Calculated properties

rock-salt ScAs (Fm-3m), reaction: uptake_H2
functional: the RPA on a reaction (on r²SCAN's orbitals)
exothermicity of H2 uptake (RPA): 0.00 eV per molecule